Computed values

crystal & space group & functional & volume [Å³/atom] \\
\hline
cubic N$_3$TaTh & - & r2SCAN & 13.2 \\
IrLa$_2$Si$_2$ & P4/mbm, tetragonal & PBE & 21.2 \\
cubic C$_2$CdN$_2$ & P$\bar{4}$3m, cubic & r2SCAN & 26.3 \\
F$_6$MoNb$_2$Tl & R$\bar{3}$m, rhombohedral & r2SCAN+U & 15.8 \\
O$_4$RhV & Cmmm, orthorhombic & r2SCAN & 10.0 \\
K$_2$O$_4$Ru & C2/m, monoclinic & r2SCAN & 17.8 \\
La$_3$NbSn$_5$ & P6$_3$/mcm, hexagonal & r2SCAN & 27.9 \\
Ac$_2$FGe$_2$ & Cmcm, orthorhombic & r2SCAN & 25.7 \\